[DFT-r2SCAN] Zr2Cr4Zn3N3 in C2/c: nearest-neighbour bond length d(Cr–N) = 2.03 angstrom, nearest-neighbour bond length d(Zr–N) = 2.23 angstrom, closest Zn–Zn contact distance = 2.57 angstrom
[r2SCAN+U+rVV10] HgTiI₃ in P-6c2: nearest-neighbour bond length d(Ti–I) = 2.82 angstrom, closest Hg–Hg contact distance = 3.34 angstrom
[DFT-r2SCAN] L10 manganese aluminum: nearest-neighbour bond length d(Mn–Al) = 2.66 angstrom
[DFT-r2SCAN] Sc₅Si₄ in Pnma: closest Si–Si contact distance = 2.45 angstrom, nearest-neighbour bond length d(Sc–Si) = 2.68 angstrom